First-principles data

| Crystal | Case | Functional | Remark | hop length d over the migration barrier [angstrom] | net displacement of the most displaced host atom in the barrier-crossing event [angstrom] | Hopping barrier for that one jump from its shallower minimum, using coarser settings [eV] | Diffusion barrier of that individual hop from its more stable site, with coarser settings [eV] |
|---|---|---|---|---|---|---|---|
| amorphous Sc2O3 network | one Kr atom, at one cell's bottleneck, in a ring of 5 Sc and 5 O atoms, centred 1.99 Å from the nearest atom of the undisturbed glass, closest contact Kr to O 2.43 Å | r²SCAN+rVV10 | a learned potential made the glass; bonds of the glass change; a lower path may be missing | 2.5 | 1.3 | 0.27 | 2.10 |
| amorphous Na2Si2O5 network | one triplet O2 molecule, at one cell's bottleneck, in a ring of 4 Na, 2 Si and 6 O atoms, centred 1.42 Å from the nearest atom of the undisturbed glass, closest contact O to O 2.56 Å | r²SCAN+rVV10 | a learned potential made the glass; bonds of the glass change; the search can miss sites where the gas takes an electron or reacts | 6.2 | 0.2 | 0.95 | 1.09 |